Calculated properties

Q: What does hybrid DFT (HSE06) give for a neutral Au vacancy (site 1 of 7) in Pd3Au13 (space group Amm2, no. 38) (32-atom host supercell)?
A: The density of states within about 0.4 eV of the Fermi level is 0.236 states/eV per atom.

Task: estimate the hybrid DFT (HSE06) result for a neutral F interstitial in IrCoPbO6 (space group P312, no. 149) (27-atom host supercell) (remark: doubtful: the cells may be in different spin or electronic states, so their differences needn't come from the stated change).
Answer: density of states within about 0.4 eV of the Fermi level 0.272 states/eV per atom

Q: What does r²SCAN+SOC give for a neutral S vacancy (site 4 of 4) in ZrWMo2S8 (space group P-6m2, no. 187) (36-atom host supercell)?
A: The density of states within about 0.4 eV of the Fermi level is 0.189 states/eV per atom.

Q: What does LAK give for neutral interstitial Ti in Ba2TiNbO6 (space group P4/mmm, no. 123) (30-atom host supercell)?
A: The density of states within about 0.4 eV of the Fermi level is 0.290 states/eV per atom.